Calculated properties

Task: estimate the r2SCAN+D3(BJ) result for NbWS3Te (#6).
Answer: density of states within about 0.4 eV of the Fermi level 0.419 states/eV per atom

Q: What does HSE12s give for the (11-20) surface plane of Rb2MgFeH6 (#164) (6.0 Å thick film)?
A: The computed smallest direct gap is 2.906 eV.

Task: estimate the WC result for the (10-10) surface plane of RbK2I3 (#164) (13.1 Å thick film).
Answer: ionization potential 4.51 eV

Q: What does rev-vdW-DF2 give for a neutral interstitial N atom in ScHf3Te8 (#12) (24-atom supercell, elemental reference states)?
A: The defect formation energy is 0.19 eV.

Task: estimate the DFT-LDA result for the neutral Cl self-interstitial in Cs2SeF2Cl4 (#139) (36-atom simulation cell) (remark: doubtful: the cell, or its vacuum, may be too small for this result).
Answer: computed widest gap near the Fermi level 0.993 eV

Task: estimate the r2SCAN+D3(BJ) result for the neutral Sc self-interstitial in MgSc2Br6 (#12) (27-atom supercell, elemental reference states).
Answer: defect formation energy 1.49 eV

Task: estimate the AM05 result for a neutral interstitial Li atom in LaOH (#216) (24-atom simulation cell) (remark: doubtful).
Answer: net spin moment of the cell 1 μB

Q: What does hybrid DFT (HSE06) give for Pb2CdSeTe2 (#12)?
A: The computed widest gap near the Fermi level is 0.638 eV and the computed gap between filled and empty levels is 0.638 eV.

In the lab, Ta2Si (I4/mcm) shows a band gap of 0 eV (metallic, no gap).
Task: estimate the DFT (PBEsol) result for ditantalum silicide (#140).
Answer: computed band gap 0.00 eV

Task: estimate the PET-MAD-S 1.6 (machine-learned potential) result for Pb7S6Te (#166).
Answer: elastic constant C44 40.53 GPa and Poisson's ratio (Hill average) 0.291

Task: estimate the TASK result for SmPtSi (#109).
Answer: density of states within about 0.2 eV of the Fermi level 1.362 states/eV per atom, spin polarisation near the Fermi level 67.78 % and largest spin moment on one atom 5.272 μB

Task: estimate the HSE06+D3(BJ) result for a sheet of WMo3ReS10 (Cm) (2 layers).
Answer: computed band gap 0.00 eV

Q: What does DFT (PBEsol) give for BaMgRu2O8 (I-4)?
A: The density of states within about 0.4 eV of the Fermi level is 0.509 states/eV per atom, the spin polarisation near the Fermi level is 5.78 % and the largest spin moment on one atom is 0.919 μB.

Task: estimate the hybrid DFT (HSE06) result for the (100) surface plane of SrTiNiAs2 (#119) (3.9 Å thick film) (remark: doubtful: it includes the strain energy of another functional's geometry).
Answer: surface energy 0.97 J/m²

Task: estimate the DFT (r2SCAN) result for the (110) surface plane of Ag4CuIn (#123) (4.2 Å thick film).
Answer: surface energy 0.95 J/m²

Q: What does HLE16 give for the (11-20) surface plane of BaFeTeO6 (#149) (5.1 Å thick film)?
A: The largest spin moment on one atom is 3.200 μB.

Task: estimate the hybrid DFT (HSE06) result for the (100) surface plane of BaPdP (#109) (4.4 Å thick film) (remark: doubtful: it includes the strain energy of another functional's geometry).
Answer: surface energy 0.67 J/m²

Task: estimate the DFT (PBEsol) result for the (001) surface plane of ScPd4Au5 (#2) (12.1 Å thick film).
Answer: work function 5.05 eV

Task: estimate the r2SCAN+D4 result for a neutral Na vacancy defect in CsNaHgTe2 (#12) (30-atom supercell, elemental reference states) (remark: doubtful: it includes the strain energy of another functional's geometry).
Answer: defect formation energy 2.85 eV

Task: estimate the r2SCAN+D3(BJ)-ATM result for In substituting for Ge in ZnGeO3 (Pnma) (1 in 8).
Answer: net spin moment of the cell 1 μB and largest spin moment on one atom 0.090 μB

Q: What does DFT (r2SCAN) give for Bi incorporated on the Te sublattice in Cs2Mn3Te4 (#72) (site fraction 1/16) (remark: not the ground state)?
A: The net spin moment of the cell is 59 μB and the largest spin moment on one atom is 4.585 μB.

Q: What does DFT (PBEsol) give for Ni incorporated on the Rh sublattice in CsCl-type MnRh (site fraction 1/16)?
A: The lattice constant a is 2.983 Å, the mean distance from the doped site to its 8 nearest neighbours is 2.559 Å and the change in volume per atom is -0.447 %.

Q: What does PET-OMat-S (machine-learned potential) give for Sc4Zn (#139)?
A: The volume is 22.5 Å³ per atom.

Task: estimate the DFT (r2SCAN) result for the (11-20) surface plane of MgLaPdAg (#160) (4.6 Å thick film).
Answer: mean distance to the nearest neighbour 2.773 Å, distance between the film's outermost nuclei 3.228 Å and shortest distance between two atoms 2.660 Å

Q: What does DFT (r2SCAN) give for Mg4Sc3TiRh4Pt4 (#111)?
A: The energy of formation is -0.97 eV per atom.

Task: estimate the DFT (PBEsol) result for strontium telluride (#194).
Answer: elastic constant C44 25.58 GPa, Poisson's ratio (Hill average) 0.258, longitudinal speed of sound in a polycrystal 3.583 km/s, transverse speed of sound in a polycrystal 2.046 km/s and elastic Debye temperature 203.7 K

Task: estimate the hybrid DFT (HSE06) result for the (10-10) surface plane of WRh5 (#189) (16.3 Å thick film).
Answer: density of states within about 0.2 eV of the Fermi level 0.792 states/eV per atom

Q: What does hybrid DFT (HSE06) give for a neutral Sb vacancy in a sheet of InSbSe3 (35-atom cell) (remark: doubtful)?
A: The work function is 5.87 eV.

Q: What does DFT (r2SCAN) give for the (10-10) surface plane of Sc2Zr3N4 (#164) (5.6 Å thick film)?
A: The density of states within about 0.2 eV of the Fermi level is 0.592 states/eV per atom.

Q: What does DFT (r2SCAN) give for the (010) surface of SrPb4Se5 (Immm) (9.2 Å film)?
A: The ionization potential is 4.63 eV.

Task: estimate the hybrid DFT (HSE06) result for the (110) surface plane of Rb3BAs2 (#15) (13.0 Å thick film).
Answer: electron affinity 1.33 eV

Task: estimate the DFT (PBEsol) result for Au incorporated on the Pt sublattice in Fe2PtPd (#10) (site fraction 1/8).
Answer: density of states within about 0.4 eV of the Fermi level 0.741 states/eV per atom, spin polarisation near the Fermi level -46.04 %, net spin moment of the cell 51.74 μB and largest spin moment on one atom 2.934 μB